DFT results

methylated a-SiO₂ slab modeling SiOCH, bearing 2.8 Si-CH₃ groups and 1.4 OH groups per nm², full inhibitor layer of 1,3-diisopropylimidazol-2-ylidene (bound by IiPr + H* → C9H17N2*), 1.45 nm² cell, 0.7 molecules per nm²; r2SCAN+rVV10 (remark: one more molecule would fit; one patch of a glass that a learned potential made; the slab may have a lower form); mean net Bader charge of the largest adsorbed fragment per molecule: 0.88 e; inhibitor-induced change in the dipole moment of the cell, relative to the uninhibited surface, positive if its positive end points away from the surface: 0.59 e Å
gas-phase reaction Ru(allyl)2(cod) + H2 → Ru(allyl)H(cod) + propene, cod: 1,5-cyclooctadiene; CCSD(T)//PBE0-D3(BJ) (remark: not checked against measurements; a species has a lower, rearranged form); reaction enthalpy at 298 K: 73.2 kJ mol⁻¹
Si–Cl pair (neutral atoms, isolated), lowest electronic state found, relative to the separate atoms; scalar-relativistic ωB97M-V (remark: not checked against measurements); interaction energy ΔE_int at 0.4 Å: 1150.6 eV; interaction energy ΔE_int at 0.45 Å: 835.8 eV; interaction energy ΔE_int at 0.5 Å: 617.5 eV; interaction energy ΔE_int at 0.6 Å: 358.5 eV; interaction energy ΔE_int at 0.7 Å: 224.6 eV; interaction energy ΔE_int at 0.8 Å: 149.0 eV
reaction InF₃(C₂H₄)(g) → InF₃(g) + C₂H₄(g); CCSD(T)//ωB97X-D3(BJ) (remark: not checked against measurements); BDE at 0 K: 0.75 eV
phosphorus substituting for aluminum at the Σ9 (221)[11̄0] symmetric tilt grain boundary in CsCl-type RuAl, substituting on the most compressed Al site, one solute atom per 0.80 nm²; r²SCAN (remark: not checked against measurements); segregation energy relative to a substitutional site in bulk RuAl (negative = favorable segregation): -0.63 eV
gaseous GeCl2(NH2)2, name: diaminodichlorogermane; ωB97X-D3(BJ); distance from the germanium centre to a ligand chlorine atom: 2.143 Å; distance from the germanium centre to a ligand nitrogen atom: 1.803 Å; Cl–Ge–Cl angle: 106 °; smallest angle between Ge–Cl and Ge–N bonds at the same Ge atom: 105 °; largest angle subtended at Ge by Cl and N: 116 °; N–Ge–N angle: 109 °
amorphous InGaZnO4, O atom (bonded to 1 In, 1 Ga and 1 Zn at 1.84 to 2.05 Å), defect-free, quenched sample 3; r²SCAN (remark: such values missed their lab check; a learned potential made the glass); ¹⁷O quadrupolar coupling constant C_Q: 5.25 MHz; electric-field-gradient (EFG) asymmetry η: 0.16
CN on Pt(111), 1.29 nm² cell; r2SCAN+rVV10//rev-vdW-DF2; coverage-dependent average formation energy per adsorbate, θ = 10.9 nm⁻², relative to CH₄, NH₃ and H₂ in the gas phase: 3.53 eV; coverage-dependent average formation energy per adsorbate, θ = 14.8 nm⁻², relative to CH₄, NH₃ and H₂ in the gas phase: 3.99 eV
SrPtAs in P63/mmc, r2SCAN structure; PBEsol + Boltzmann transport with a constant mean free path (remark: not checked against measurements); Δρ_⊥/ρ_0 (orbital, averaged over three axes, Bλ = 100 T·nm): 0.34 %; Δρ_⊥/ρ_0 (orbital, averaged over three axes, Bλ = 1000 T·nm): 13 %; ordinary (orbital) longitudinal magnetoresistance averaged over three axes at a field–mean-free-path product of 100 T nm: 0.12 %; ordinary (orbital) longitudinal magnetoresistance averaged over three axes at a field–mean-free-path product of 1000 T nm: 2.7 %
TiSi₂ in Fddd, C54 structure, axes b < a < c, in shear on (001) along [110], other stresses relaxed; r²SCAN; volumetric strain at a shear strain of 1.4%: 0.0 %; volumetric strain at a shear strain of 3.5%: 0.0 %; volumetric strain at a shear strain of 7%: 0.0 %; volumetric strain at a shear strain of 10.5%: 0.0 %; volumetric strain at a shear strain of 14%: 0.1 %; volumetric strain at a shear strain of 17.5%: 0.2 %
4H-SiC, B_C–O_C complex, 4H polytype, charge -1, C1 symmetry, atom: the defect's O, with 2 Si as neighbours; HSE06 at r2SCAN's lattice; highest single-atom vibrational wavenumber with all other atoms frozen: 843 1/cm
Al on W's site in a stack of orthorhombic Hf0.5Zr0.5O2 between W(001) electrodes, in the electrode's outer plane at interface 1, at a site bonded to 2 Hf + 8 W, 7.5×10¹³ per cm²; LAK (remark: one site in one model); Bader charge on Al: 0.49 e